Computed values

We ran r²SCAN on BaAg2In5 [Immm] and found that its imaginary dielectric function ε_2 (interband only) at 3 eV is 11 and its imaginary dielectric function ε_2 (interband only) at 5 eV is 2.8.